When In4YN5 (I-4m2, No. 119) is calculated with HSE (remark: without LO-TO splitting), the highest optical phonon frequency at Γ is 615 cm-1.

When BiSbAs2 (R3m) (+0.5% uniaxial strain along [1-100]) is calculated with DFT-LDA, the lowest optical-branch frequency at the BZ center (negative for an imaginary mode) is 50.76 cm-1.

We ran DD-RSH-CAM on OsSrRb2O6 (Fm-3m, No. 225) (same cell size and shape as K2SrOsO6) and found that its calculated E_gap is 2.86 eV.

When Nb5ZrC6 (P4/mmm, No. 123) is calculated with GGA-PBEsol, the electron-phonon resistivity at 300 K is 22.4 μΩ-cm.

We ran r²SCAN on MgZn3S4 (P-43m) and found that its lattice parameter a is 5.454 Å, its density is 3.569 g cm⁻³, its average nearest-neighbor distance ⟨dNN⟩ is 2.353 Å, its smallest first-neighbour distance of sulfur is 2.343 Å and its longest S–neighbour distance in the first coordination sphere is 2.419 Å.

We ran GGA-PBEsol on GeZr3C3Sn (Amm2, No. 38) and found that its density is 5.615 g cm⁻³, its average nearest-neighbor distance ⟨dNN⟩ is 2.233 Å, its lattice parameter a is 3.547 Å, its b-axis lattice constant is 7.668 Å, its c-axis lattice parameter is 10.89 Å and its d_avg (Zr site to first-shell neighbours) is 2.185 Å.

We ran RPA@r2SCAN on AlAgS2 (P3m1, No. 156) and found that its ΔHf is -0.97 eV/atom.

We ran GGA-PBEsol on ilmenite-type SnMnO3 (remark: not the ground state) and found that its calculated E_gap is 0.00 eV.